Simulation summary

* CoAuAgSn2 in No. 156, (11-20) facet, slab thickness = 8.7 Å: vdW-DF2 electronic density of states near the Fermi level (within about 0.2 eV) 0.689 states/eV per atom, degree of spin polarisation around E_F -17.74 %, max. atomic spin moment m_s 0.877 μB
* Ca4Sn2N, thin film exposing the (001) face, about 7 Å thick, orientation given in the ordered crystal's axes, with strontium in place of the outermost calcium: r²SCAN electronic density of states near the Fermi level (within about 0.2 eV) 0.866 states/eV per atom
* ZrTiCoPd, thin film exposing the (110) face, about 8 Å thick, orientation given in the ordered crystal's axes, with iridium in place of the outermost cobalt: optB88-vdW electronic density of states near the Fermi level (within about 0.2 eV) 0.844 states/eV per atom
* Hf4NbS10 in No. 12, isolated sheet, 1L: rVV10 electronic density of states near the Fermi level (within about 0.2 eV) 0.349 states/eV per atom
* Ti3Ni3Ge2Si in No. 189, (10-10) facet, slab thickness = 10.7 Å: HSE12s electronic density of states near the Fermi level (within about 0.2 eV) 0.473 states/eV per atom
* NbPd3Zn2 in No. 123, (110) facet, slab thickness = 4.0 Å: optPBE-vdW electronic density of states near the Fermi level (within about 0.2 eV) 0.798 states/eV per atom
* V2Mo13 in No. 2, (010) facet, slab thickness = 12.7 Å: r²SCAN electronic density of states near the Fermi level (within about 0.2 eV) 0.690 states/eV per atom
* ScPtNiGa in No. 186: optPBE-vdW electronic density of states near the Fermi level (within about 0.2 eV) 0.655 states/eV per atom
* Zr2Te in C2/m, (100) surface, 15.2 Å film: GGA-PBEsol electronic density of states near the Fermi level (within about 0.2 eV) 0.988 states/eV per atom
* L21 GdAu2In, (110) facet, slab thickness = 4.9 Å: GGA-PBEsol electronic density of states near the Fermi level (within about 0.2 eV) 0.727 states/eV per atom, max. atomic spin moment m_s 6.917 μB
* HfTaSi in No. 129, (100) facet, slab thickness = 11.3 Å: r2SCAN+SOC electronic density of states near the Fermi level (within about 0.2 eV) 0.671 states/eV per atom
* HfTa4C5 in I4/m, (001) surface, 8.9 Å film: TASK (remark: doubtful) electronic density of states near the Fermi level (within about 0.2 eV) 0.272 states/eV per atom
* ZrSnTe4 in No. 10, isolated sheet, 1L: r2SCAN+D3(BJ) (remark: doubtful) electronic density of states near the Fermi level (within about 0.2 eV) 0.252 states/eV per atom
* Hf2WSi2 in P4/mbm, (100) surface, 13.2 Å film: r2SCAN+SOC electronic density of states near the Fermi level (within about 0.2 eV) 0.587 states/eV per atom
* UBi2 in No. 129: GGA-PBEsol (remark: not the ground state) electronic density of states near the Fermi level (within about 0.2 eV) 2.939 states/eV per atom, degree of spin polarisation around E_F 84.66 %, max. atomic spin moment m_s 1.970 μB; vs experiment: ordered moment = 2.1 μB (Cu2Sb type, for U, neutron diffraction)
* FeCoHfSi2 in No. 119, (100) facet, slab thickness = 3.8 Å: GGA-PBEsol electronic density of states near the Fermi level (within about 0.2 eV) 0.828 states/eV per atom, degree of spin polarisation around E_F -21.94 %, max. atomic spin moment m_s 1.418 μB